{"formula": "the gas-phase oxidative addition Ru(PhEt) + PH3 → RuH(PhEt)(PH2)", "case": "PhEt: ethylbenzene", "xc": "r2SCAN-D4//ωB97X-D3(BJ) (ωB97X-V for some structures)", "remark": "the same calculation in ωB97M-V missed its lab check on transition metals' reaction enthalpies", "ΔH_rxn at 298 K [kJ/mol]": -256.8}
{"formula": "gas-phase protonolysis MoOF4 + (CH3)2NNH2 → MoO(CH3N(CH3)NH)F3 + HF", "xc": "CCSD(T)//ωB97X-D3(BJ)", "remark": "the same calculation in ωB97M-V missed its lab check on transition metals' reaction enthalpies", "ΔH_rxn at 298 K [kJ/mol]": -47.8}
{"formula": "gas-phase protolysis Ir(EtCp)(CO)2 + HCl → IrCl(CO)2 + EtCpH", "case": "EtCpH: 1-ethylcyclopentadiene", "xc": "ωB97M-V//ωB97X-D3(BJ)", "remark": "this method missed its lab check on transition metals' reaction enthalpies", "ΔH_rxn at 298 K [kJ/mol]": 107.4, "reaction Gibbs free energy (T = 100 °C, p = 1 bar) [kJ/mol]": 89.9, "reaction Gibbs free energy (T = 200 °C, p = 1 bar) [kJ/mol]": 85.1, "reaction Gibbs free energy (T = 300 °C, p = 1 bar) [kJ/mol]": 80.5, "reaction Gibbs free energy (T = 400 °C, p = 1 bar) [kJ/mol]": 76.0}
{"formula": "reaction of NbF5 with HBr to form NbBrF4 and HF in the gas phase", "xc": "ωB97M-V//ωB97X-D3(BJ)", "remark": "this method missed its lab check on transition metals' reaction enthalpies", "ΔH_rxn at 298 K [kJ/mol]": 35.8, "reaction Gibbs free energy (T = 100 °C, p = 1 bar) [kJ/mol]": 34.0, "reaction Gibbs free energy (T = 200 °C, p = 1 bar) [kJ/mol]": 33.6, "reaction Gibbs free energy (T = 300 °C, p = 1 bar) [kJ/mol]": 33.2, "reaction Gibbs free energy (T = 400 °C, p = 1 bar) [kJ/mol]": 32.9}
{"formula": "bimolecular gas-phase exchange VCl4 + SiH2I2 → VCl3I + SiH2ClI", "xc": "CCSD(T)//ωB97X-D3(BJ)", "remark": "not checked against measurements", "ΔH_rxn at 298 K [kJ/mol]": -16.7}
{"formula": "gas-phase ligand exchange between Zr(N(CH3)2)4 and SiH4 yielding Zr(N(CH3)2)3(SiH3) and HN(CH3)2", "xc": "PW6B95-D3(BJ)//ωB97X-D3(BJ)", "remark": "not checked against measurements", "ΔH_rxn at 298 K [kJ/mol]": 73.3}
{"formula": "bimolecular gas-phase exchange Ru(CH3)2Cl2 + Al(CH3)3 → Ru(CH3)3Cl + Al(CH3)2Cl", "xc": "PW6B95-D3(BJ)//ωB97X-D3(BJ)", "remark": "not checked against measurements", "ΔH_rxn at 298 K [kJ/mol]": -80.1}
{"formula": "reaction of SiHCl3 with PH3 to form PH2SiHCl2 and HCl in the gas phase", "xc": "ωB97M-V//ωB97X-D3(BJ)", "ΔH_rxn at 298 K [kJ/mol]": 73.7, "reaction Gibbs free energy (T = 100 °C, p = 1 bar) [kJ/mol]": 71.8, "reaction Gibbs free energy (T = 200 °C, p = 1 bar) [kJ/mol]": 71.1, "reaction Gibbs free energy (T = 300 °C, p = 1 bar) [kJ/mol]": 70.3, "reaction Gibbs free energy (T = 400 °C, p = 1 bar) [kJ/mol]": 69.3}